formula, case, functional, remark, "C 1s core-level shift (CLS) referenced to the C atom with H, 2 C and Mg neighbors in an isolated MgCp2 molecule [eV]"
amorphous SiO2 with 4.1 OH groups/nm², "C atom (bonded to H, 2 C and Mg; one of 6 alike) of intact adsorbed MgCp2, θ = 0.69 nm⁻²", HSE06 ΔSCF on r2SCAN+rVV10 geometries, "not checked against measurements; one small patch, and a learned potential made the glass; the surface is metastable, as it has a lower form; partly dissociated, with a bond stretched by over 18%", -0.79